DFT results

* amorphous Ta36Si14N50, without spin, neighbours within 0.45 Å of the summed covalent radii: DFT-r2SCAN (remark: a learned potential made the glass) average coordination number of N by Si 0.67, average coordination number of N by Ta 3.42, average coordination number of Si by N 2.35, mean number of Si nearest neighbors per Si atom 0.38, average coordination number of Si by Ta 4.31, average coordination number of Ta by N 4.79